First-principles data

scission of surface-bound RhCl(CO)2 into surface-bound RhCl(CO) and CO on Rh(211) predosed with Al to 5.6 atoms/nm², 1.07 nm² of surface per periodic cell / RPBE//rev-vdW-DF2 / energy of the transition state relative to the gas-phase reactant: -2.57 eV / energy of the transition state less that on the clean surface, both relative to the gas: 0.05 eV
reaction Ru(hfac)2(CO)2* → Ru(hfac)(CO)2* + hfac* on Ru(0001) precovered with 5.0 H per nm², 1.59 nm² cell, hfac: hexafluoroacetylacetonate / RPBE//rev-vdW-DF2 (remark: the search may have missed a lower arrangement of the layer; any barrier to entering the layer is left out; DFT didn't follow the whole path; the top lies below the separated reactants or products) / energy of the transition state relative to the gas-phase reactant: 1.24 eV
SiHCl3* → SiHCl2* + Cl* step on Si-terminated t-MoSi2(112) at a CO precoverage of 8.1 nm⁻², 1.24 nm² of surface per periodic cell / r2SCAN+rVV10//rev-vdW-DF2 (remark: the same calculation in rev-vdW-DF2 missed its lab check on clean surfaces' barriers; the layer has a lower arrangement that the search missed; the barrier may be too high, as the path starts above the reactants' lowest state; the surface itself rearranges; counts from the reactant's rearranged layer; the top may be too high, as its layer is in a higher form than the reactant's; may include a further rebuilding of the surface; a lower path, on which other bonds change too, may exist) / energy of the transition state relative to the gas-phase reactant: 1.59 eV
SiH2I2* → SiHI2* + H* elementary reaction on Si-terminated MnP-type RhSi ((011) facet, axes b < a < c) with an F precoverage of 10.1 per nm², 1.58 nm² of surface per periodic cell / optB88-vdW//rev-vdW-DF2 (remark: the same calculation in rev-vdW-DF2 missed its lab check on clean surfaces' barriers; the layer has a lower arrangement that the search missed; the barrier may be too high, as the path starts above the reactants' lowest state; the surface itself rearranges; counts from the reactant's rearranged layer; the top may be too high, as its layer is in a higher form than the reactant's; may include a further rebuilding of the surface) / energy of the transition state relative to the gas-phase reactant: 0.64 eV
the reaction SiH3N(CH3)2* → N(CH3)2* + SiH3* on Co/Si-terminated CoSi(100) precovered with 2.6 acac per nm², 1.56 nm² cell, acac: acetylacetonate / rev-vdW-DF2 (remark: this method missed its lab check on clean surfaces' barriers; only an estimate, as no saddle converged) / energy of the transition state relative to the gas-phase reactant: 1.10 eV
reaction Ir(EtCp)(cod)* → Ir(cyclo[C(CHCH3)CHCHCHCH])(cod)* + H* on Ir(211) precovered with 5.5 H per nm², 1.82 nm² cell, cod: 1,5-cyclooctadiene / rev-vdW-DF2 (remark: this method missed its lab check on clean surfaces' barriers; any barrier to entering the layer is left out) / energy of the transition state relative to the gas-phase reactant: -2.28 eV
elementary step H2O* → OH* + H* on EtCp-covered Mo(110) (2.3 EtCp nm⁻²), 1.75 nm² of surface per periodic cell / RPBE//rev-vdW-DF2 (remark: any barrier to entering the layer is left out) / energy of the transition state relative to the gas-phase reactant: 0.75 eV
reaction AlH3(N(CH3)3)* → AlH3* + N(CH3)3* on Al/Rh-terminated RhAl(110) precovered with 5.9 Cl per nm², 1.01 nm² of surface per periodic cell / optB88-vdW//rev-vdW-DF2 (remark: the same calculation in rev-vdW-DF2 missed its lab check on clean surfaces' barriers; the barrier may be too high, as the path starts above the reactants' lowest state; only an estimate, as no saddle converged) / energy of the transition state relative to the gas-phase reactant: -1.68 eV / energy of the transition state less that on the clean surface, both relative to the gas: 0.46 eV
SiH2I2* dissociation to SiH2I* + I* on the Ru/Si termination of CsCl-type RuSi(110), Cl-precovered at 7.2 nm⁻², 0.97 nm² of surface per periodic cell / rev-vdW-DF2 (remark: this method missed its lab check on clean surfaces' barriers; the surface itself rearranges; any barrier to entering the layer is left out; only an estimate, as no saddle converged) / energy of the transition state relative to the gas-phase reactant: -0.45 eV
reaction Ni(CO)4* → Ni(CO)3* + CO* on Ni-terminated δ-Ni2Si(100) (axes b < a < c) precovered with 3.8 CO per nm², 1.05 nm² of surface per periodic cell / optB88-vdW//rev-vdW-DF2 (remark: the same calculation in rev-vdW-DF2 missed its lab check on clean surfaces' barriers; the layer rearranges into a higher form than its reference, and a lower one may exist; only an estimate, as no saddle converged) / energy of the transition state relative to the gas-phase reactant: -1.77 eV
H loss from SiH3CH3* to give SiH2CH3* and H* on the Si-terminated (10-12) facet of TaSi2 already carrying 15.7 F adatoms per nm², 1.53 nm² of surface per periodic cell / r2SCAN+rVV10//rev-vdW-DF2 (remark: the same calculation in rev-vdW-DF2 missed its lab check on clean surfaces' barriers; the layer has a lower arrangement that the search missed; the surface itself rearranges; counts from the reactant's rearranged layer; the search may have missed a lower arrangement of the layer; may include a further rebuilding of the surface; any barrier to entering the layer is left out) / energy of the transition state relative to the gas-phase reactant: -0.02 eV
dissociation of adsorbed SiH2Cl2 into adsorbed SiHCl2 and adsorbed H on the Si-terminated (011) surface of PtSi (b < a < c setting) precovered with 17.7 Pt per nm², 1.58 nm² of surface per periodic cell / optB88-vdW//rev-vdW-DF2 (remark: the same calculation in rev-vdW-DF2 missed its lab check on clean surfaces' barriers) / energy of the transition state relative to the gas-phase reactant: -0.66 eV
reaction AlH(CH3)2* → AlH(CH3)* + CH3* on Al/Ni-terminated NiAl(110) precovered with 3.0 (EtCp) per nm², 1.64 nm² of surface per periodic cell / rev-vdW-DF2 (remark: this method missed its lab check on clean surfaces' barriers; the saddle has no imaginary mode on a rigid slab; any barrier to entering the layer is left out) / energy of the transition state relative to the gas-phase reactant: -0.74 eV
the reaction SiHCl3* → SiHCl2* + Cl* on Si-terminated C54-TiSi2(111) precovered with 17.6 Ti per nm², 1.36 nm² cell / rev-vdW-DF2 (remark: this method missed its lab check on clean surfaces' barriers; the program warned about an electronic state; the path may rise further; only an estimate, as no saddle converged; a reactant or product has no intact minimum; further bonds break past the saddle) / energy of the transition state relative to the gas-phase reactant: -0.47 eV
reaction Ni(acac)2* → Ni(acac)* + acac* on Ni/Si-terminated NiSi(111) precovered with 2.6 H per nm², 1.54 nm² cell, acac: acetylacetonate / RPBE//rev-vdW-DF2 (remark: the layer rearranges into a higher form than its reference, and a lower one may exist; the path may rise further; only an estimate, as no saddle converged; DFT didn't follow the whole path) / energy of the transition state relative to the gas-phase reactant: 0.92 eV
SiCl3OCH3* ⟶ SiCl2OCH3* + Cl* on the Si-terminated ZrSi2(021) surface (c < a < b) / optB88-vdW//rev-vdW-DF2 (remark: the same calculation in rev-vdW-DF2 missed its lab check; the saddle is mainly another motion than the bond's breaking) / energy of the transition state relative to the gas-phase reactant: -0.33 eV